DFT results

At the DFT (r2SCAN) level, Bi$_{13}$Y$_3$O$_{24}$ (R3) shows a formation energy per atom of -1.8 eV atom⁻¹. At the DFT (r2SCAN) level, Nb$_2$TiAg$_2$O$_6$F$_4$ (Pc) shows a formation energy per atom of -2.5 eV atom⁻¹. According to DFT (r2SCAN), Li2GaRhTi2O8 (P43212) has a formation energy per atom of -2.5 eV atom⁻¹. At the r2SCAN+rVV10 level, PdNb$_2$S$_6$ (C2/m) shows a formation energy per atom of -1.0 eV atom⁻¹.